Task: estimate the vdW-DF-cx result for monoclinic HfWMo2Te8 (C2, monoclinic).
Answer: density of states N(E) averaged over approximately EF ± 0.4 eV 0.553 states/eV per atom

Q: What does LDA give for cubic ZrTiF6 (Fm-3m, cubic) (remark: not the ground state)?
A: The density of states N(E) averaged over approximately EF ± 0.4 eV is 0.482 states/eV per atom, the spin polarization ratio near the Fermi energy is 74.18 % and the largest on-site spin moment is 1.251 μB.

Task: estimate the WC result for HfMn2Cu2Zn (Imm2).
Answer: density of states N(E) averaged over approximately EF ± 0.4 eV 0.839 states/eV per atom

Task: estimate the r2SCAN+SOC result for Sn5Ge4Pb3 (Cm).
Answer: density of states N(E) averaged over approximately EF ± 0.4 eV 0.177 states/eV per atom

Q: What does AM05 give for ZrWSn2Se3S5 (P1)?
A: The density of states N(E) averaged over approximately EF ± 0.4 eV is 0.392 states/eV per atom.

Task: estimate the PBEsol result for PdPtAg2 (F222).
Answer: density of states N(E) averaged over approximately EF ± 0.4 eV 0.793 states/eV per atom, highest Γ-point phonon frequency of the simulation cell 206.7 cm⁻¹ and alloy formation enthalpy from the I41/amd parent compounds PdAg and PtAg 0.722 meV/atom

Task: estimate the optPBE-vdW result for triclinic Ti2Ta2Cr (P-1, triclinic).
Answer: density of states N(E) averaged over approximately EF ± 0.4 eV 1.335 states/eV per atom

Q: What does PBEsol give for monoclinic AlSbO2 (C2/m, monoclinic)?
A: The density of states N(E) averaged over approximately EF ± 0.4 eV is 0.153 states/eV per atom and the highest Γ-point phonon frequency of the simulation cell is 604.4 cm⁻¹.

Q: What does r²SCAN give for CGe2Pb4Si (I-42m)?
A: The density of states N(E) averaged over approximately EF ± 0.4 eV is 0.155 states/eV per atom, the highest Γ-point phonon frequency of the simulation cell is 446.4 cm⁻¹ and the alloy formation enthalpy from the I-42m parent compounds CGe2Si5 and CGe2Pb5 is 158.4 meV/atom.

Q: What does LDA give for tetragonal selenium (Se) (I4/mmm, tetragonal)?
A: The density of states N(E) averaged over approximately EF ± 0.4 eV is 0.618 states/eV per atom.

Task: estimate the HSE03 result for monoclinic Sn2PbGeSe8 (P2/m, monoclinic) (applied [100]–[010] shear of +4.5%).
Answer: density of states N(E) averaged over approximately EF ± 0.4 eV 0.433 states/eV per atom

Task: estimate the rev-vdW-DF2 result for rhombohedral Ti4WV3C4 (R3m, rhombohedral).
Answer: density of states N(E) averaged over approximately EF ± 0.4 eV 0.846 states/eV per atom